Simulation summary

- Mn5GeSi2 (Amm2): r2SCAN meta-GGA formation energy -0.31 eV/atom
- Si3Te2Se (P-3m1): r²SCAN+rVV10 formation energy 0.22 eV/atom
- orthorhombic NaAuSn (Imm2): r2SCAN meta-GGA formation energy -0.38 eV/atom
- Ti2VPd (Fm-3m): r2SCAN meta-GGA formation energy -0.26 eV/atom
- cubic Ca4Ta6O19 (I23): r2SCAN meta-GGA formation energy -3.19 eV/atom
- ScAsTe (P4/nmm): r2SCAN meta-GGA formation energy -1.08 eV/atom
- tetragonal Cd2OTe (I-42d): r2SCAN meta-GGA formation energy -0.79 eV/atom
- Cu2InAlTe4 (I-4): r²SCAN+rVV10 formation energy -0.36 eV/atom
- La2W3O12 (Pbcn): HSE06 hybrid DFT formation energy -2.70 eV/atom; vs experimental value: La2W3O12 (C2/c): formation enthalpy -4540 kJ/mol
- La2NiMnO6 (P21/c): r²SCAN+U formation energy -2.84 eV/atom
- AgCSO3F3 (R-3): r²SCAN+rVV10 formation energy -1.35 eV/atom
- monoclinic Ga4SiO8 (C2/m): HSE06 hybrid DFT formation energy -2.12 eV/atom
- orthorhombic Pr2Zn3Ge6 (Cmcm): r2SCAN meta-GGA formation energy -0.44 eV/atom
- hexagonal Mn2Mo3O8 (P6_3mc): r²SCAN+U formation energy -1.96 eV/atom
- monoclinic Li2PdO3 (C2/m): r2SCAN meta-GGA formation energy -1.44 eV/atom
- cubic Ho2MgO4 (Fd-3m): HSE06 hybrid DFT formation energy -3.30 eV/atom
- hexagonal Ba3Ir(CN)3 (P6_3/m): r2SCAN meta-GGA formation energy -0.78 eV/atom
- WNiB2 (Pnma): r2SCAN meta-GGA formation energy -0.34 eV/atom
- monoclinic CuGeSiP3 (Cm): HSE06 hybrid DFT formation energy -0.19 eV/atom
- tetragonal AgIn2AsTe2 (I-4m2): HSE06 hybrid DFT formation energy -0.38 eV/atom
- monoclinic SrP3 (C2/m): r2SCAN meta-GGA formation energy -0.78 eV/atom
- Ag16In15GaSe16S16 (C2): HSEsol formation energy -0.54 eV/atom
- rhombohedral HgZnSe2 (R3m): rev-vdW-DF2 formation energy -0.39 eV/atom
- orthorhombic Pd5In3 (Pbam): r2SCAN meta-GGA formation energy -0.58 eV/atom